1. H2 on hydroxylated α-quartz SiO2(0001) with 9.7 geminal (Q2) silanols per nm², coverage 0.70 per nm², intact: HSE06-D3//r2SCAN+rVV10 (remark: the same calculation in r2SCAN+rVV10 missed its lab check) E_ads (negative for stable adsorption) -0.08 eV